Q: What does PBEsol give for SnNi2Se3 in P-3m1, no. 164?
A: The formation energy is -0.35 eV atom⁻¹.

Q: What does MACE-MPA-0 (machine-learned potential) give for MnBeTe2 in Cm (remark: not the ground state)?
A: The formation energy is -0.21 eV atom⁻¹.

Task: estimate the PBEsol result for Ba3Mg3CuAu2 in P-62m.
Answer: formation energy -0.35 eV atom⁻¹

Task: estimate the MS0 result for TiRuSi in Pnma, no. 62 (remark: doubtful: it includes the strain energy of another functional's geometry).
Answer: formation energy -0.79 eV atom⁻¹

Task: estimate the vdW-DF3-opt1 result for TaNb2C2 in R-3m, no. 166 (remark: doubtful: it includes the strain energy of another functional's geometry).
Answer: formation energy -0.64 eV atom⁻¹

Q: What does HSE06+D3(BJ) give for V2Te3 in C2/m, no. 12 (remark: doubtful: it includes the strain energy of another functional's geometry)?
A: The formation energy is -0.35 eV atom⁻¹.

Task: estimate the r2SCAN result for HfTiN in P3m1, no. 156.
Answer: formation energy -1.35 eV atom⁻¹

Q: What does SevenNet-0+D3(BJ) (machine-learned potential) give for Mg3ZnHf4N8 in C2?
A: The formation energy is -1.34 eV atom⁻¹.

Q: What does r2SCAN give for Sc3Pd2 in P4/mmm, no. 123?
A: The formation energy is -0.72 eV atom⁻¹.

Q: What does LDA give for Pt3Pd7 in C2/m, no. 12 (remark: doubtful: it includes the strain energy of another functional's geometry)?
A: The formation energy is 0.00 eV atom⁻¹.

Q: What does PET-MAD-S 1.6 (machine-learned potential) give for AgZn4 in C2/m, no. 12?
A: The formation energy is -0.01 eV atom⁻¹.

Q: What does PBEsol give for Ba2SrIrO6 in C2/m, no. 12?
A: The formation energy is -2.17 eV atom⁻¹.